As7In8P (#6), neutral As vacancy defect (site 5 of 7), vs. pure elements, 32 atoms/cell | HSE (remark: doubtful: it includes the strain energy of another functional's geometry) | formation energy: 2.84 eV
Si8Ta2TiV (#5), neutral interstitial H, vs. pure elements, 36 atoms/cell | rev-vdW-DF2 (remark: doubtful: it includes the strain energy of another functional's geometry) | formation energy: 1.39 eV
cesium nickel bromide (CsNiBr3) (#194), neutral Ni vacancy defect, vs. pure elements, 30 atoms/cell | HSE (remark: doubtful: it includes the strain energy of another functional's geometry) | formation energy: 5.20 eV
F7IPb4 (#63), neutral I on the Pb site (8-fold site), vs. pure elements, 24 atoms/cell | HSE (remark: doubtful: the cell's symmetry or starting geometry may have kept it from a lower structure) | formation energy: 6.38 eV
BiIn4Te3 (#139), neutral Te vacancy defect (site 2 of 2), vs. pure elements, 32 atoms/cell | GGA-PBEsol | formation energy: 1.61 eV
As3Cd2SbSn2 (#5), neutral Sn vacancy defect, vs. pure elements, 32 atoms/cell | GGA-PBEsol | formation energy: 1.21 eV
Cs3KAu2P2 (Pm), neutral P vacancy (site 1 of 2), 32-atom cell, from the pure elements | HSE (remark: doubtful: it includes the strain energy of another functional's geometry) | formation energy: 2.85 eV
Al2InN2P (#8), neutral P vacancy defect (next to 4 Al), vs. pure elements, 36 atoms/cell | r²SCAN | formation energy: 3.43 eV
Al2GaN4Y (#6), neutral N vacancy defect (next to 1 Al, 2 Ga and 1 Y), vs. pure elements, 32 atoms/cell | GGA-PBEsol | formation energy: 2.94 eV
C3NbTa2W (#160), neutral Ta on the W site, vs. pure elements, 28 atoms/cell | PET-OMAD-S (machine-learned potential) | formation energy: -0.96 eV
Al6PtSr (#123), neutral interstitial H, vs. pure elements, 32 atoms/cell | SevenNet-l3i5 (machine-learned potential) | formation energy: 0.19 eV
AlCTi3 (#63), neutral Ti vacancy defect (15-fold site), vs. pure elements, 30 atoms/cell | GGA-PBEsol | formation energy: 4.51 eV